According to RPBE//r2SCAN+rVV10, the etch step (*O)ZrF3 + HF(g) → *OH + ZrF4(g) (HF breaking the last Zr-O back bond; once the site has reacted with 2 HF; Zr in place of the reacting Si atom; the site also has a dative bond to *OH) on α-cristobalite SiO₂(101) surface with 4.9 single silanols/nm² (1.63 nm² slab model) (remark: r2SCAN+rVV10 missed its lab check on barriers; the saddle may be that of another motion) has a barrier height ΔE‡ above the adsorbed pre-reaction complex of 0.90 eV, an E_TS (relative to separated reactants) of 0.59 eV, an E_a,rev (from adsorbed products) of 1.02 eV and a maximum energy increase from any state to any later state along the reaction path, counting desorption of 0.90 eV.